{"compound": "wurtzite Al0.75Sc0.25N with Mg on 4.17% of the cation sites and Si on 4.17% of the cation sites", "system": "stress-free, one quasi-random Al32Sc12Si2Mg2N48 cell, uniform polarization reversal through the layered hexagonal structure", "method": "r²SCAN+rVV10", "remark": "not checked against measurements", "ferroelectric switching barrier [meV per formula unit]": 122.7, "E_reversed − E_initial (dopants fixed in place) [meV per formula unit]": 9.1, "half the switched polarization along c [μC/cm2]": 116.3}
{"compound": "polar Pca2₁ ZrO₂ containing Lu on 6.25% of cation sites together with compensating O-site vacancies on 1.56% of O sites", "system": "(001)-oriented film at +2% epitaxial strain, biaxial, one Zr₃₀Lu₂O₆₃ special quasirandom structure, uniform switching in which polar layers become spacers and vice versa", "method": "r²SCAN+rVV10", "remark": "not checked against measurements; the path passes a structure below both polar states", "ferroelectric switching barrier [meV per formula unit]": 19.0}
{"compound": "polar orthorhombic Hf₀.₅Zr₀.₅O₂ (space group Pca2₁)", "system": "ε = -2% (biaxial), (011) film, Hf₁₆Zr₁₆O₆₄ SQS supercell, uniform P reversal, oxygen moving across the cation planes via a Pbcm structure", "method": "r²SCAN+rVV10", "remark": "not checked against measurements", "ferroelectric switching barrier [meV per formula unit]": 138.3, "half the switched polarization along c [μC/cm2]": 65.6, "spontaneous polarization along the film normal [μC/cm2]": 47.2}
{"compound": "polar orthorhombic Hf₀.₅Zr₀.₅O₂ with Ce substituting for 12.5% of the cations", "system": "film orientation (111), biaxial strain 0%, one Hf₁₄Zr₁₄Ce₄O₆₄ SQS, switching path: uniform, via tetragonal", "method": "HSE06 on r²SCAN+rVV10 geometries", "remark": "not checked against measurements", "ferroelectric switching barrier [meV per formula unit]": 40.6}
{"compound": "polar orthorhombic (Pca21) Hf0.5Zr0.5O2 with Cr on 18.8% of the cation sites and compensating vacancies on 4.69% of the O sites", "system": "stress-free, one quasi-random Hf13Zr13Cr6O61 cell, uniform polarization reversal with oxygen crossing the cation planes, through Pbcm", "method": "HSE06 on r²SCAN+rVV10 geometries", "remark": "not checked against measurements; an electronic state is unsure", "ferroelectric switching barrier [meV per formula unit]": 224.0}
{"compound": "polar Pca2₁ HfO₂ containing La on 12.5% of cation sites together with compensating O-site vacancies on 3.12% of O sites", "system": "ε = 0% (biaxial), (111) film, Hf₂₈La₄O₆₂ SQS supercell, uniform P reversal, oxygen moving across the cation planes via a Pbcm structure", "method": "HSE06 on r²SCAN+rVV10 geometries", "remark": "not checked against measurements; includes an atom's hop to another site", "ferroelectric switching barrier [meV per formula unit]": 203.7}
{"compound": "wurtzite ZnO with Ca on 8.33% of the cation sites", "system": "(0001) film at +1% biaxial strain, one quasi-random Zn44Ca4O48 cell, lowest unconstrained path found for polarization reversal in 48 formula units", "method": "r²SCAN+rVV10", "remark": "not checked against measurements", "ferroelectric switching barrier [meV per formula unit]": 54.5}
{"compound": "Li/In co-substituted wurtzite ZnO with cation-site fractions of 16.7% Li and 16.7% In", "system": "σ = 0, Zn₃₂Li₈In₈O₄₈ SQS (one configuration), homogeneous P reversal, wurtzite → h-BN-like → inverted wurtzite", "method": "r²SCAN", "remark": "not checked against measurements", "ferroelectric switching barrier [meV per formula unit]": 51.9, "E_reversed − E_initial (dopants fixed in place) [meV per formula unit]": -0.7, "half the switched polarization along c [μC/cm2]": 76.2}
{"compound": "polar orthorhombic Hf₀.₂₅Zr₀.₇₅O₂ with Ti substituting for 3.12% of the cations", "system": "zero external stress, one special quasi-random Zr₂₄Hf₇TiO₆₄ cell, domain-wall-free switching with interchange of the spacer and polar layers", "method": "r²SCAN+rVV10", "remark": "not checked against measurements; another path to the same state is lower", "ferroelectric switching barrier [meV per formula unit]": 91.9}
{"compound": "polar orthorhombic (Pca21) HfO2 with N on 1.56% of the anion sites and H on 1.56% of the anion sites", "system": "stress-free, Hf32O62NH cell, uniform polarization reversal through the tetragonal structure", "method": "r²SCAN", "remark": "not checked against measurements", "ferroelectric switching barrier [meV per formula unit]": 81.3, "E_reversed − E_initial (dopants fixed in place) [meV per formula unit]": 3.1, "half the switched polarization along c [μC/cm2]": 51.0}
{"compound": "Be/Sn co-substituted wurtzite AlN with cation-site fractions of 16.7% Be and 16.7% Sn", "system": "cell relaxed to zero stress, single Al₃₂Be₈Sn₈N₄₈ SQS, lowest-energy polarization inversion path found with no imposed uniformity, 48 f.u.", "method": "r²SCAN+rVV10", "remark": "not checked against measurements", "ferroelectric switching barrier [meV per formula unit]": 75.1}
{"compound": "La/Cl co-substituted polar orthorhombic ZrO₂, La at 3.12% of the cation sublattice and Cl at 1.56% of the anion sublattice", "system": "zero external stress, single Zr₃₁LaO₆₃Cl SQS cell, concerted ferroelectric switching by O migration across the cation layers via Pbcm", "method": "r²SCAN+rVV10", "remark": "not checked against measurements", "ferroelectric switching barrier [meV per formula unit]": 127.5, "E_reversed − E_initial (dopants fixed in place) [meV per formula unit]": 18.0, "half the switched polarization along c [μC/cm2]": 63.9}
{"compound": "polar Pca2₁ Hf₀.₅Zr₀.₅O₂ containing Ho on 12.5% of cation sites together with compensating O-site vacancies on 3.12% of O sites", "system": "zero external stress, single Hf₁₄Zr₁₄Ho₄O₆₂ SQS cell, concerted ferroelectric switching by O migration across the cation layers via Pbcm", "method": "HSE06 on r²SCAN+rVV10 geometries", "remark": "not checked against measurements", "ferroelectric switching barrier [meV per formula unit]": 191.2}
{"compound": "polar Pca2₁ HfO₂ containing Sr on 6.25% of cation sites together with compensating O-site vacancies on 3.12% of O sites", "system": "(001) film, +2% biaxial strain, one Hf₃₀Sr₂O₆₂ SQS, lowest-barrier unconstrained switching path found, 32 f.u.", "method": "PBEsol", "remark": "not checked against measurements; the path passes a structure below both polar states", "ferroelectric switching barrier [meV per formula unit]": 25.7}
{"compound": "wurtzite AlN with C on 4.17% of the anion sites and O on 4.17% of the anion sites", "system": "stress-free, Al48C2N44O2 cell, lowest unconstrained path found for polarization reversal in 48 formula units", "method": "HSE06 on r²SCAN+rVV10 geometries", "remark": "not checked against measurements", "ferroelectric switching barrier [meV per formula unit]": 82.0}
{"compound": "Y-doped ferroelectric HfO₂ (Pca21, 6.25% cation substitution, 1.56% of O sites vacant for charge compensation) with dopants filling adjacent (001) cation planes one after another", "system": "stress-free Hf₃₀Y₂O₆₃ supercell, uniform polarization switching with interchange of the polar and nonpolar layers", "method": "PBEsol", "remark": "not checked against measurements; another path to the same state is lower", "ferroelectric switching barrier [meV per formula unit]": 91.8}
{"compound": "Zn/Hf co-substituted wurtzite Al₀.₇₅Sc₀.₂₅N with cation-site fractions of 8.33% Zn and 8.33% Hf", "system": "cell relaxed to zero stress, single Al₂₈Sc₁₂Hf₄Zn₄N₄₈ SQS, lowest-energy polarization inversion path found with no imposed uniformity, 48 f.u.", "method": "HSE06 on r²SCAN+rVV10 geometries", "remark": "not checked against measurements", "ferroelectric switching barrier [meV per formula unit]": 58.5}
{"compound": "Zn/Ti co-substituted wurtzite AlN with cation-site fractions of 8.33% Zn and 8.33% Ti", "system": "(0001) film, +3% biaxial strain, one Al₄₀Zn₄Ti₄N₄₈ SQS, lowest-barrier unconstrained switching path found, 48 f.u.", "method": "PBEsol", "remark": "not checked against measurements", "ferroelectric switching barrier [meV per formula unit]": 65.0}
{"compound": "Mg/Ti co-substituted wurtzite AlN with cation-site fractions of 8.33% Mg and 8.33% Ti", "system": "(0001) epitaxial film, biaxial strain of +1%, alloy modelled by one Al₄₀Mg₄Ti₄N₄₈ SQS, spatially uniform P reversal passing through hexagonal BN-like layers", "method": "HSE06 on r²SCAN+rVV10 geometries", "remark": "not checked against measurements", "ferroelectric switching barrier [meV per formula unit]": 246.8}
{"compound": "cation-deficient wurtzite Zn₀.₆₇Mg₀.₃₃O with 2.08% of cation sites vacant to compensate Zr on 2.08% of cation sites", "system": "σ = 0, Zn₃₀Mg₁₆ZrO₄₈ SQS (one configuration), homogeneous P reversal, wurtzite → h-BN-like → inverted wurtzite", "method": "r²SCAN+rVV10", "remark": "not checked against measurements", "ferroelectric switching barrier [meV per formula unit]": 25.8, "E_reversed − E_initial (dopants fixed in place) [meV per formula unit]": 2.1, "half the switched polarization along c [μC/cm2]": 71.4}
{"compound": "wurtzite GaN with Ca on 8.33% of the cation sites and Si on 8.33% of the cation sites", "system": "(0001) film at 0% biaxial strain, one quasi-random Ga40Ca4Si4N48 cell, uniform polarization reversal through the layered hexagonal structure", "method": "r²SCAN", "remark": "not checked against measurements", "ferroelectric switching barrier [meV per formula unit]": 542.0, "E_reversed − E_initial (dopants fixed in place) [meV per formula unit]": 0.6, "half the switched polarization along c [μC/cm2]": 131.8}
{"compound": "cation-codoped polar orthorhombic ZrO₂ containing Sc (3.12% of cation sites) and V (3.12% of cation sites)", "system": "zero stress, single Zr₃₀ScVO₆₄ SQS, homogeneous polarization switching via the tetragonal phase", "method": "LDA", "remark": "not checked against measurements; probably an upper bound", "ferroelectric switching barrier [meV per formula unit]": 27.4}
{"compound": "Mg/Ti co-substituted wurtzite AlN with cation-site fractions of 16.7% Mg and 16.7% Ti", "system": "(0001) film, 0% biaxial strain, one Al₃₂Mg₈Ti₈N₄₈ SQS, lowest-barrier unconstrained switching path found, 48 f.u.", "method": "PBEsol", "remark": "not checked against measurements", "ferroelectric switching barrier [meV per formula unit]": 64.5}
{"compound": "wurtzite GaN with Cr on 4.17% of the cation sites", "system": "stress-free, one quasi-random Ga46Cr2N48 cell, uniform polarization reversal through the layered hexagonal structure", "method": "PBEsol", "remark": "not checked against measurements", "ferroelectric switching barrier [meV per formula unit]": 428.5, "E_reversed − E_initial (dopants fixed in place) [meV per formula unit]": 0.0}